Computed values

With SevenNet-0 (machine-learned potential), we obtain for MgCd4O5 (space group I4/mmm) a lowest zone-center optical phonon frequency (negative if imaginary) of -98.69 1/cm.

With PET-MAD-S 1.6+D3(BJ) (machine-learned potential), we obtain for In3PAs2 (space group I-4m2) a lowest zone-center optical phonon frequency (negative if imaginary) of 51.19 1/cm.

With RPA@r2SCAN, we obtain for calcium magnesium fluoride (CaMgF4) (space group P4/mmm) an excess enthalpy over a mechanical mixture of Fm-3m CaF2 and Fm-3m MgF2 of 48.61 meV/atom.

Calculations on the (100) surface of Pd4Au2Cu5 (space group C2/m) (6.4 Å film) with OFR2 (remark: doubtful: it includes the strain energy of another functional's geometry) yield a surface formation energy of 1.73 J/m².

With DFT-PBEsol, we obtain for the (11-20) surface of MgHgBeS3 (space group P3m1) (7.7 Å film) a surface formation energy of 0.26 J/m².

Calculations on a (11-20)-cut slab of scandium palladium silicide (ScPdSi) (about 11 Å thick (on the ordered crystal's own axes)) with DFT-HSE06 yield a density of states within about 0.2 eV of the Fermi energy of 0.317 states/eV per atom.

With r2SCAN+D3(BJ), we obtain for a neutral vacant Pd site (site 2 of 4) in Pd9Cu2Bi intermetallic (space group P4/mmm) (24-atom cell, from the pure elements) a formation enthalpy of 1.36 eV.

With DFT-r2SCAN, we obtain for substitutional P on the N site in zinc tungsten nitride (Zn3WN4) (space group I-42m) (1 in 16) an a of 4.669 angstrom, a unit-cell parameter c of 9.210 angstrom, an average bond length at the dopant site (4 nearest neighbors) of 2.263 angstrom and a ΔV/V (per-atom volumes) of 3.431 %.

With DFT-PBEsol, we obtain for Pd2Ni2SnGe (space group P-1) a longitudinal sound speed in the polycrystalline material of 4.532 km s⁻¹, a polycrystalline shear wave velocity of 1.784 km s⁻¹ and a Debye temperature from elastic wave velocities of 247.0 K.

With DFT-r2SCAN, we obtain for substitutional Se on the O site (next to 2 Nb) in KNbO3 (potassium niobate) (space group P4mm) (1 in 24) a unit-cell parameter c of 4.153 angstrom, an average bond length at the dopant site (2 nearest neighbors) of 2.418 angstrom and a ΔV/V (per-atom volumes) of 4.571 %.

With DFT-r2SCAN, we obtain for a (101)-oriented surface of Ti4NbGa3 intermetallic (space group I4/mcm) (11.2 Å film) (remark: doubtful) a surface formation energy of 1.97 J/m².

With DFT-PBEsol, we obtain for NbNi4 intermetallic (space group Imma) an E_form of -0.22 eV/atom.

Calculations on substitutional W on the Al site in B2 iron monoaluminide (1 in 16) with DFT-r2SCAN (remark: doubtful: the cells may be in different spin or electronic states, so their differences needn't come from the stated change) yield a density of states within about 0.4 eV of the Fermi energy of 0.723 states/eV per atom, a spin polarization near E_F of -36.79 %, a total spin magnetic moment of the cell of 6.797 Bohr magnetons and a largest atomic spin magnetic moment of 1.726 Bohr magnetons.

Calculations on calcium molybdenum nitride (Ca2MoN3) (space group P-1) with r2SCAN+D3(BJ) yield an E_form of -1.14 eV/atom.

Calculations on a (001)-oriented surface of pyrite palladium pernitride (space group Pa-3) (4.8 Å film) with vdW-DF-C09 (remark: doubtful: it includes the strain energy of another functional's geometry) yield a surface formation energy of 0.47 J/m².

Calculations on a (001)-oriented surface of BaWO4 (barium tungstate) (space group P2_1/m) (7.3 Å film) with DFT-HSE06 yield a surface formation energy of 0.37 J/m².